Simulation summary

Ba6Mn6Zn6Se17S (Cm)
functional: TASK
remark: not the ground state
largest spin moment on one atom: 4.597 μB

HgIn4P4S (R3m), Se_S center, 1 in 4
functional: PET-OMat-S (machine-learned potential)
substitution energy: -0.01 eV